r²SCAN+rVV10 predicts that C38H34Br2P2Pd (space group P-1) has a 4d-projected electron count per Pd site in the occupied bands of 9.1, a VBM-referenced center of mass of the occupied Pd 4d partial DOS of -1.80 eV, a 2p-projected electron count per C site in the occupied bands of 3.1, a 3p-projected electron count per P site in the occupied bands of 2.8, a 1s-projected electron count per H site in the occupied bands of 0.7 and a VBM-referenced center of mass of the occupied H 1s partial DOS of -5.60 eV.